Calculated properties

| crystal | space group | method | remark | net magnetization [μ_B/atom] |
|---|---|---|---|---|
| ClMg2O4P | Pna21 | r²SCAN+rVV10 | - | 0.00 |
| AsBi15O64V16 | I-4m2 | DFT (r2SCAN) | - | 0.00 |
| AsF3O4S | P212121 | HSE06+D3 | - | 0.00 |
| ReSb7Te16F48 | P1 | r²SCAN+rVV10 | the magnetic order is undecided | 0.03 |
| Cl6Cs2LiTb | Fm-3m | r²SCAN+rVV10 | 4f moments left out | 0.00 |
| cubic perovskite KBiO3 | Pm-3m | r²SCAN+rVV10 | - | 0.00 |
| Ca2PtSr | Cmcm | r²SCAN+rVV10 | - | 0.00 |
| Bi2O5Si | Cmc21 | DFT (r2SCAN) | - | 0.00 |
| Pr6Zn5 | Immm | DFT (r2SCAN) | 4f moments left out | 0.00 |
| 3R-Ni19Pr5 | - | DFT (r2SCAN) | 4f moments left out; the magnetic order is undecided | 0.21 |
| As4HgSn2Zn | I-4 | r²SCAN+rVV10 | - | 0.00 |
| Ba2MnO6Ru | R-3m | hybrid DFT (HSE06) | the magnetic order is undecided | 0.10 |
| P2Pd3Y | C2/m | DFT (r2SCAN) | - | 0.00 |
| Ti5Co | Cmcm | DFT (r2SCAN) | - | 0.00 |
| Hf7N8 | P-1 | DFT (r2SCAN) | - | 0.00 |
| AlSe8Zr4 | F-43m | DFT (r2SCAN) | - | 0.00 |
| V4Pd5 | I4/mmm | DFT (r2SCAN) | - | 0.00 |
| RhSb2Ti5 | I4/mcm | r²SCAN+rVV10 | the magnetic order is undecided | 0.00 |
| AsK | P212121 | DFT (r2SCAN) | - | 0.00 |
| BNaO4Ti | Pnma | DFT (r2SCAN) | - | 0.00 |
| AlInN2 | P3m1 | DFT (r2SCAN) | - | 0.00 |
| Y4Se3S2 | C2/m | DFT (r2SCAN) | - | 0.00 |
| rock-salt PSc | Fm-3m | DFT (r2SCAN) | - | 0.00 |
| OSb2Se2 | C2/m | r²SCAN+D4 | - | 0.00 |
| Cl8Mg3Tl2 | R-3m | r²SCAN+rVV10 | - | 0.00 |
| Cu6Sn5 | C2/c | DFT-LDA | - | 0.00 |
| TbSnGe | Cmcm | r²SCAN+rVV10 | 4f moments left out | 0.00 |
| Co6Fe5Ga | Immm | DFT (r2SCAN) | - | 2.07 |
| Al3Mn2 | P4132 | DFT (r2SCAN) | - | 0.00 |
| LiNd2Si2 | P4/mbm | DFT (r2SCAN) | 4f moments left out | 0.17 |
| PrIn2Bi | P4/mmm | DFT (r2SCAN) | 4f moments left out | 0.00 |
| CuSr3Zn3 | Imm2 | DFT (r2SCAN) | - | 0.00 |